Simulation summary

otherwise H-covered Si(001)-2×1, reaction SiHCl* → Si* + HCl(g) (elimination from an adsorbed fragment; the group's Cl leaves with one of its own H atoms) bridging the two atoms of one dimer (Si and Si), 2.36 nm² cell by HSE06-D3(BJ)//r²SCAN+rVV10 (remark: not checked against measurements) -> reaction energy including product desorption 2.53 eV, pre-desorption reaction energy (to adsorbed products) 2.34 eV, E_des (product) 0.18 eV
the reaction CH3C(CH2)OH* + O* → CH3C(CH)OH* + OH* on Ru(0001) by optB88-vdW//rev-vdW-DF2 (remark: not checked against measurements) -> reaction energy with each species adsorbed separately 0.35 eV
SiH3OH* → SiH2OH* + H* on the Si-terminated Mo5Si3(110) surface by rev-vdW-DF2 (remark: not checked against measurements) -> reaction energy with each species adsorbed separately -0.68 eV
reaction (MeCp)* + O* → cyclo[C(CH2)CHCHCHCH]* + OH* on Ir(111) by rev-vdW-DF2 (remark: not checked against measurements) -> reaction energy with each species adsorbed separately -0.23 eV
the reaction Mo(PF2)2(PF3)3* → Mo(PF2)2(PF3)2* + PF3* on Mo(110) by optB88-vdW//rev-vdW-DF2 (remark: this method puts whole depositions too far uphill; a bond is so stretched that an adsorbate may be little more than its pieces) -> reaction energy with each species adsorbed separately -0.53 eV
H2_ads + I_ads -> HI_ads + H_ads on TiN(100) (mixed N/Ti-terminated) by rev-vdW-DF2 (remark: not checked against measurements) -> reaction energy with each species adsorbed separately 1.85 eV
*AlH(CH3)I → *Al(CH3)I + *H on the Al/Sc-terminated Al3Sc(111) facet by optB88-vdW//rev-vdW-DF2 (remark: this method puts whole depositions too far uphill) -> reaction energy with each species adsorbed separately -0.33 eV
Co(0001) whose terrace holds 4.8 Cl atoms per nm², etch step *CoCl2 + *Cl → CoCl3(g) (the Co is an adatom, and takes Cl from the terrace), 0.84 nm² slab cell by r²SCAN+rVV10 (remark: not checked against measurements; the open-shell product is less sure) -> ΔE to the separated products 3.92 eV, reaction energy of the product desorption step 4.07 eV